{"formula": "Ti3Pd2In3", "sg": "P-62m", "xc": "r2SCAN meta-GGA", "elastic stiffness C11 [GPa]": 195, "elastic stiffness C12 [GPa]": 88.6, "elastic stiffness C13 [GPa]": 79.8, "elastic stiffness C33 [GPa]": 186, "elastic stiffness C44 [GPa]": 59.4}
{"formula": "Rb2SnO2", "sg": "P212121", "xc": "r2SCAN meta-GGA", "elastic stiffness C44 [GPa]": 12.5, "elastic stiffness C55 [GPa]": 9.6, "elastic stiffness C66 [GPa]": 18.5}
{"formula": "Y2PS", "sg": "R-3m", "xc": "r2SCAN meta-GGA", "elastic stiffness C11 [GPa]": 174, "elastic stiffness C12 [GPa]": 45.9, "elastic stiffness C13 [GPa]": 61.1, "elastic stiffness C33 [GPa]": 148, "elastic stiffness C44 [GPa]": 78.4, "elastic stiffness C14 [GPa]": 22.1}
{"formula": "TiPd6Zn5", "sg": "P2/m", "xc": "r2SCAN meta-GGA", "elastic stiffness C46 [GPa]": 19.2}
{"formula": "Dy3ReO7", "sg": "C222_1", "xc": "r2SCAN meta-GGA", "elastic stiffness C44 [GPa]": 98.2, "elastic stiffness C55 [GPa]": 83.1, "elastic stiffness C66 [GPa]": 70.3}
{"formula": "BaPbHgO2Br2", "sg": "Cm", "xc": "r²SCAN+rVV10", "elastic stiffness C44 [GPa]": 20.1, "elastic stiffness C55 [GPa]": 13.1, "elastic stiffness C66 [GPa]": 14.2, "elastic stiffness C15 [GPa]": 0.3, "elastic stiffness C25 [GPa]": 2.3, "elastic stiffness C35 [GPa]": -2.1}
{"formula": "Ca2AuSn", "sg": "P4/mmm", "xc": "r2SCAN meta-GGA", "elastic stiffness C11 [GPa]": 76.1, "elastic stiffness C12 [GPa]": 32.4, "elastic stiffness C13 [GPa]": 34.9, "elastic stiffness C33 [GPa]": 86.5, "elastic stiffness C44 [GPa]": 32.6, "elastic stiffness C66 [GPa]": 22.6}
{"formula": "CuInHfSe3", "sg": "P2_1/m", "xc": "r2SCAN meta-GGA", "elastic stiffness C46 [GPa]": 2.9}